Simulation summary

Task: estimate the SevenNet-0+D3(BJ) (machine-learned potential) result for the (100) surface plane of Zn<sub>2</sub>MgO<sub>3</sub> in Cmc2<sub>1</sub> (14.6 Å film).
Answer: surface energy per unit area 1.24 J/m^2

Task: estimate the DFT-PBE result for the (11-20) surface of CdZnSe2 in R3m (8.3 Å film) (remark: doubtful: it includes the strain energy of another functional's geometry).
Answer: surface energy per unit area 0.23 J/m^2

Q: What does DFT-PBE give for the (10-10) surface of WN in P63/mmc (4.9 Å film) (remark: doubtful: it includes the strain energy of another functional's geometry)?
A: The surface energy per unit area is 0.81 J/m^2.

Task: estimate the DFT-PBE result for the (110) surface plane of β-cobalt monoaluminide (9.9 Å film) (remark: doubtful: it includes the strain energy of another functional's geometry).
Answer: surface energy per unit area 2.09 J/m^2

Q: What does CHGNet 0.3.0 (machine-learned potential) give for the (001) surface plane of Co<sub>3</sub>Ir<sub>2</sub> in Immm (6.5 Å film)?
A: The surface energy per unit area is 2.20 J/m^2.

Task: estimate the PET-MAD-S 1.6 (machine-learned potential) result for the (110) surface plane of fluorite cadmium difluoride (11.2 Å film).
Answer: surface energy per unit area 0.72 J/m^2

Task: estimate the PET-OMAD-S (machine-learned potential) result for the (100) surface plane of InSc<sub>4</sub>N<sub>5</sub> in I4/m (3.6 Å film).
Answer: surface energy per unit area 1.51 J/m^2

Task: estimate the DFT-PBEsol result for the (010) surface of α-SnS in Pnma (6.0 Å film) (remark: doubtful).
Answer: surface energy per unit area 0.49 J/m^2

Task: estimate the DFT-PBE result for the (100) surface plane of BiGaFeMn in Pmn2<sub>1</sub> (8.2 Å film) (remark: doubtful: it includes the strain energy of another functional's geometry).
Answer: surface energy per unit area 0.88 J/m^2

Q: What does PBE+U give for the (100) surface plane of Cu<sub>3</sub>InO<sub>2</sub> in P2 (4.6 Å film) (remark: doubtful: it includes the strain energy of another functional's geometry)?
A: The surface energy per unit area is 0.50 J/m^2.

Task: estimate the SevenNet-0 (machine-learned potential) result for the (111) surface plane of fcc elemental ruthenium (8.7 Å film).
Answer: surface energy per unit area 2.88 J/m^2

Task: estimate the DFT-PBE result for the (010) surface of TiTaNbC3 in Imm2 (6.6 Å film) (remark: doubtful: it includes the strain energy of another functional's geometry).
Answer: surface energy per unit area 1.41 J/m^2

Task: estimate the DFT (r2SCAN) result for the (10-10) surface plane of Fe<sub>2</sub>Cr in P-3m1 (13.7 Å film) (remark: doubtful: it includes the strain energy of another functional's geometry).
Answer: surface energy per unit area 3.07 J/m^2

Q: What does DFT-PBE give for the (110) surface of CoNiSi2 in Pmc21 (8.2 Å film) (remark: doubtful: it includes the strain energy of another functional's geometry)?
A: The surface energy per unit area is 1.79 J/m^2.

Q: What does DFT-PBEsol give for the (100) surface plane of MoWSi<sub>4</sub> in C2/m (7.8 Å film)?
A: The surface energy per unit area is 2.68 J/m^2.

Q: What does DFT-PBE give for the (11-20) surface of AlH3 in R-3c (6.6 Å film) (remark: doubtful: it includes the strain energy of another functional's geometry)?
A: The surface energy per unit area is 0.58 J/m^2.

Q: What does DFT-PBE give for the (100) surface of beta-Sn in I41/amd (8.9 Å film)?
A: The surface energy per unit area is 0.40 J/m^2.
Measurements on Sn (I41/amd) find a mean surface energy of 0.685 J/m² (at the melting point).

Q: What does PET-OMAD-S (machine-learned potential) give for the (010) surface of FeB-type LaSi in Pnma (5.9 Å film)?
A: The surface energy per unit area is 0.87 J/m^2.

Task: estimate the PET-OMAD-S (machine-learned potential) result for the (10-10) surface plane of Ga<sub>3</sub>InAl<sub>2</sub>Sb<sub>6</sub> in P31m (19.7 Å film).
Answer: surface energy per unit area 0.50 J/m^2

Q: What does revPBE+D3(BJ) give for the (100) face of orthorhombic InBAlAs3 in Imm2 (3.8 Å film) (remark: doubtful: it includes the strain energy of another functional's geometry)?
A: The surface energy per unit area is 0.82 J/m^2.

Task: estimate the WC result for the (100) surface plane of GaIn<sub>2</sub>P<sub>3</sub> in I-4m2 (8.1 Å film).
Answer: surface energy per unit area 0.73 J/m^2

Q: What does DFT (LDA) give for the (11-20) surface of Ga2NAs in P3m1 (9.0 Å film) (remark: doubtful: it includes the strain energy of another functional's geometry)?
A: The surface energy per unit area is 0.22 J/m^2.

Q: What does DFT-PBE give for the (0001) surface plane of Fe<sub>2</sub>O<sub>3</sub> (diiron trioxide) in R-3c (4.4 Å film) (remark: doubtful: it includes the strain energy of another functional's geometry)?
A: The surface energy per unit area is 1.18 J/m^2.
Measurements on Fe2O3 (haematite, R-3c) find a mean surface energy of 1.357 J/m² (surface free energy in vacuo).

Task: estimate the DFT-PBEsol result for the (110) surface plane of zinc-blende tantalum(IV) carbide (13.6 Å film).
Answer: surface energy per unit area 2.45 J/m^2
In experiments on TaC (phase not stated), the mean surface energy is 1.29 J/m² (1373 K).

Q: What does DFT-PBEsol give for the (100) surface plane of NiRhAs in P4/nmm (5.3 Å film)?
A: The surface energy per unit area is 1.76 J/m^2.

Q: What does PBE+U give for the (001) surface plane of rutile-type vanadium difluoride (6.6 Å film) (remark: doubtful: it includes the strain energy of another functional's geometry)?
A: The surface energy per unit area is 1.03 J/m^2.

Q: What does PET-MAD-S 1.6 (machine-learned potential) give for the (010) surface plane of Al<sub>3</sub>Cu<sub>2</sub> in C2/m (8.7 Å film)?
A: The surface energy per unit area is 1.28 J/m^2.

Q: What does MACE-MPA-0 (machine-learned potential) give for the (100) surface of HfO2 in Pca21 (10.5 Å film)?
A: The surface energy per unit area is 1.05 J/m^2.

Q: What does DFT (r2SCAN) give for the (0001) surface of Ga in R-3m (12.3 Å film)?
A: The surface energy per unit area is 0.91 J/m^2.
Measurements on Ga (Cmce) find a mean surface energy of 0.77 J/m² (293 K).

Q: What does DFT-PBEsol give for the (010) surface plane of orthorhombic dicadmium stannate (5.0 Å film)?
A: The surface energy per unit area is 0.94 J/m^2.

Q: What does DFT-PBEsol give for the (010) surface of FeNiB in Ima2 (10.0 Å film)?
A: The surface energy per unit area is 3.21 J/m^2.

Task: estimate the DFT-PBEsol result for the (11-20) surface plane of Ti<sub>2</sub>CN in R-3m (6.0 Å film).
Answer: surface energy per unit area 3.46 J/m^2